We ran DD-r2SCANH on a neutral P vacancy (V$_\text{P}$) in orthorhombic BeGePAs (I2$_1$2$_1$2$_1$) (calculated in a cell of 64 atoms) and found that its theoretical E$_{LUMO}$ − E$_{HOMO}$ is 0.573 eV, its total spin moment m$_s$ of the cell is 1 Bohr magnetons and its max. atomic spin moment m$_s$ is 0.118 Bohr magnetons.
We ran DFT-PBEsol on Zr at the Ti position (Zr$_\text{Ti}$) in cubic TiW$_2$ (Fd$\bar{3}$m) (1 in every 8 substituted) and found that its substitution energy E$_{sub}$ is -0.50 eV.
We ran hybrid DFT (HSE06) on BaSrTaNbO6 (F-43m) (remark: doubtful: it includes the strain energy of another functional's geometry) and found that its E$_f$ is -2.90 eV per atom.
We ran PET-MAD-S 1.6 (machine-learned potential) on the (11$\bar{2}$0) face of hexagonal TiZnGa (P6$_3$/mmc) (4.2-Å-thick slab) and found that its surface energy γ is 1.40 J m-2.
We ran hybrid DFT (HSE06) on the (110) face of cubic CaScZnGa (F$\bar{4}$3m) (7.3-Å-thick slab) (remark: doubtful: it includes the strain energy of another functional's geometry) and found that its surface energy γ is 0.95 J m-2.
We ran HSE06+D3 on a sheet of BiSeBr (P63mc) (2 layers) and found that its average nearest-neighbor distance ⟨d$_{NN}$⟩ is 2.906 angstrom, its z$_{max}$ − z$_{min}$ of the atomic positions is 9.981 angstrom and its average spacing between adjacent layers is 6.562 angstrom.
We ran hybrid DFT (HSE06) on Cu2HgSnTe4 (I-42m) and found that its theoretical largest spacing between adjacent energy levels near the Fermi level is 0.450 eV and its theoretical E$_{LUMO}$ − E$_{HOMO}$ is 0.450 eV.
We ran PET-OMat-S (machine-learned potential) on the (10-11) surface of RhCo2Al4 (R-3m) (10.4 Å film) and found that its surface energy γ is 1.88 J m-2.
When the (010) surface of WSi3C4 (Cm) (7.7 Å film) is calculated with DFT-PBEsol, the surface energy γ is 2.23 J m-2.
We ran PBEsol+U on the (001) face of cubic CaMnF$_6$ (Fm$\bar{3}$m) (4.0-Å-thick slab) and found that its electron affinity (EA) is 5.67 eV.
When the (110) face of half-Heusler HoNiBi (4.5-Å-thick slab) is calculated with PBEsol+U, the electronic density of states near the Fermi level (within about 0.2 eV) is 0.260 states/eV per atom, the near-E$_F$ spin polarization is 33.26 % and the max. atomic spin moment m$_s$ is 3.988 Bohr magnetons.
We ran DFT (r2SCAN) on the (010) face of monoclinic Ca$_2$Zn$_3$Al (Cm) (8.9-Å-thick slab) and found that its surface energy γ is 1.04 J m-2.
When trigonal In$_2$FeCo$_9$N$_3$ (P$\bar{3}$m1) is calculated with N12 (remark: doubtful: it includes the strain energy of another functional's geometry), the mixing enthalpy with respect to Pm$\bar{3}$m FeCo$_3$N and Pm$\bar{3}$m InCo$_3$N is 1.274 meV atom⁻¹.
When monoclinic Cd$_6$Zn$_4$Se$_2$TeS$_7$ (Pm) is calculated with DFT-PBEsol, the average volume per atom is 24.0 Å3/atom.
We ran DFT-PBEsol on a neutral N interstitial in Cu5Ge (R32) (24-atom cell, Cu-rich) (remark: doubtful: two programs disagree under PBEsol) and found that its defect formation energy is 2.08 eV.
We ran mBEEF on trigonal Ba$_6$Mg$_6$As$_5$PH$_6$ (P31m) and found that its average volume per atom is 22.7 Å3/atom.
We ran r2SCAN+rVV10 on triclinic AuCoF$_6$ (P$\bar{1}$) and found that its electron effective mass m* is 3.00 m0.
We ran hybrid DFT (HSE06) on the (100) surface of RbKSb2S4 (C2) (19.0 Å film) and found that its theoretical band gap is 2.44 eV.
When monoclinic Sc$_3$AsTe$_2$ (C2/c) is calculated with DFT-PBEsol, the electronic density of states near the Fermi level (within about 0.4 eV) is 0.537 states/eV per atom, the Hill-averaged shear modulus G$_H$ is 42.07 GPa, the Young's modulus (Voigt–Reuss–Hill average) is 106.3 GPa, the polycrystalline Poisson's ratio ν (Hill average) is 0.263, the longitudinal wave velocity of the polycrystalline aggregate is 4.824 km/s and the v$_t$ (polycrystal) is 2.734 km/s.
When V substituting for In in Ni3In (P63/mmc) (1 in 6) is calculated with DFT-PBEsol, the lattice parameter a is 5.201 angstrom, the c-axis lattice parameter is 4.162 angstrom, the doped-site bond distance d$_{avg}$, averaged over the 12 nearest neighbours is 2.524 angstrom and the ΔV/V (per-atom volumes) is -2.512 %.
We ran DFT (r2SCAN) on a neutral Zn vacancy (V$_\text{Zn}$) (next to 3 Sn) in trigonal BaSrZn$_2$SiSn (P3m1) (calculated in a cell of 24 atoms) and found that its average outward breathing displacement of the defect's nearest neighbours is -0.051 angstrom and its maximum displacement of a host atom from its unrelaxed position is 0.051 angstrom.
When neutral S on the Se site (S$_\text{Se}$) in rhombohedral Y$_8$PtSe$_3$S$_4$ (R$\bar{3}$m) (32-atom supercell, referenced to the pure elements) is calculated with hybrid DFT (HSE06) (remark: doubtful: it includes the strain energy of another functional's geometry), the defect formation energy is -0.35 eV.
When a slab cut parallel to the (0001) plane of Fe$_2$Co$_3$ (parent-cubic {111} orientation, with a thickness of about 8 Å) is calculated with DFT (r2SCAN), the electronic density of states near the Fermi level (within about 0.2 eV) is 0.670 states/eV per atom, the near-E$_F$ spin polarization is -58.82 % and the max. atomic spin moment m$_s$ is 2.911 Bohr magnetons.
When a neutral O vacancy (site 2 of 2) in NaIO3 (Pnma) (40-atom cell, from the pure elements) is calculated with hybrid DFT (HSE06) (remark: doubtful: two programs disagree under PBEsol), the defect formation energy is 1.65 eV.
We ran r2SCAN+rVV10 on the (001) face of monoclinic Y$_4$PdNi (C2/c) (10.2-Å-thick slab) and found that its electronic density of states near the Fermi level (within about 0.2 eV) is 1.060 states/eV per atom.
When tetragonal NiCuZnAl (P4mm) is calculated with DFT (r2SCAN), the E$_f$ is -0.33 eV per atom.
We ran r2SCAN+SOC on a neutral S vacancy (site 3 of 4) in CdS (R3m) (32-atom cell, Cd-rich) (remark: doubtful: it includes the strain energy of another functional's geometry) and found that its defect formation energy is 1.49 eV.
We ran hybrid DFT (HSE06) on tetragonal RuNi$_6$Zn (P4/mmm) and found that its electronic density of states near the Fermi level (within about 0.4 eV) is 0.691 states/eV per atom.
We ran mTASK on a neutral Ge vacancy (V$_\text{Ge}$) (site 1 of 2) in tetragonal LuGe$_2$TaO$_8$ (I$\bar{4}$) (calculated in a cell of 24 atoms) and found that its theoretical E$_{LUMO}$ − E$_{HOMO}$ is 2.212 eV.
We ran DFT (r2SCAN) on a substitutional Al dopant (Al$_\text{Cr}$) (12-fold site) in δ-Cr (1 in every 32 substituted) and found that its lattice parameter a is 4.517 angstrom, its doped-site bond distance d$_{avg}$, averaged over the 12 nearest neighbours is 2.550 angstrom and its ΔV/V (per-atom volumes) is 0.549 %.
When As substituting for N in Zr4BN2 (P21/m) (1 in 8) is calculated with hybrid DFT (HSE06), the substitution energy E$_{sub}$ is 3.26 eV.
When a 2D slab of monoclinic YClBr$_2$ (C2/m) (5L) is calculated with HISS, the ionization potential is 8.73 eV.